trigonal CdZn<sub>2</sub>S<sub>3</sub> in P3m1, neutral Cd monovacancy, pure-element reservoirs, 24-atom supercell by PET-OMat-S (machine-learned potential) => E<sub>f</sub> 3.6 eV
triclinic ordered In<sub>0.5</sub>Ga<sub>0.5</sub>As in P1, neutral In on the Ga site (site 1 of 3), pure-element reservoirs, 24-atom supercell by MACE-MPA-0 (machine-learned potential) => E<sub>f</sub> 0.2 eV
monoclinic NiZnAl<sub>2</sub> in P2<sub>1</sub>/m, (100) slab, t<sub>film</sub> = 12.4 Å by PBE => density of states within about 0.2 eV of the Fermi energy 0.375 states/eV per atom
GaAl3As3Sb in Cm, (010) surface, 6.1 Å film by PBE+D3(BJ) (remark: doubtful: it includes the strain energy of another functional's geometry) => surface energy σ 0.9 J m⁻²
trigonal NbVN<sub>2</sub> in P3m1, (11-20) slab, t<sub>film</sub> = 4.6 Å by PBE => density of states within about 0.2 eV of the Fermi energy 0.469 states/eV per atom
cubic calcium fluoride hydride in F-43m, substitutional La on the Ca site, on 1 of 8 sublattice sites by PBEsol => total spin magnetic moment of the cell 0.999 Bohr magnetons, highest spin moment of any atom 0.240 Bohr magnetons
scheelite-type hafnium germanate, (001) slab, t<sub>film</sub> = 5.3 Å by PBEsol (remark: doubtful: it includes the strain energy of another functional's geometry) => surface energy σ 1.1 J m⁻²
Cd4Hg4SSeTe6 in Pmm2 by MACE-MPA-0+D3(BJ) (machine-learned potential) => ΔE<sub>f</sub> -0.3 eV per atom
rhombohedral Au<sub>6</sub>Cu in R-3m by PET-MAD-S 1.6 (machine-learned potential) => minimum optical phonon frequency ω<sub>min</sub> at the Γ point (imaginary modes negative) 22.79 cm⁻¹
orthorhombic IrPd<sub>2</sub> in Cmmm by PBEsol => density of states within about 0.2 eV of the Fermi energy 1.479 states/eV per atom
NiAl4 in I4/m, (001) surface, 9.7 Å film by revPBE => workfunction 4.1 eV
In7P2As5 in R3m by GFN1-xTB (tight binding) => c<sub>44</sub> 13.16 GPa, Poisson's ratio (Voigt–Reuss–Hill average) 0.374, empirically predicted hardness H<sub>V</sub> 2.358 GPa
triclinic Cd<sub>8</sub>Zn<sub>4</sub>Se<sub>5</sub>S<sub>3</sub>Te<sub>4</sub> in P1 by PBEsol => mean S–neighbor distance (4 nearest neighbors) 2.489 Å
orthorhombic cadmium aluminum oxide in Cmcm by SevenNet-0 (machine-learned potential) => elastic Debye temperature θ<sub>D</sub> 516.0 K
monoclinic YSc<sub>5</sub>N<sub>6</sub> in C2/m by PBE => ΔE<sub>f</sub> -1.9 eV per atom
LaPt5 in P6/mmm, Sr substituting for La, 1 in 6 by PBEsol => density of states within about 0.4 eV of the Fermi energy 0.640 states/eV per atom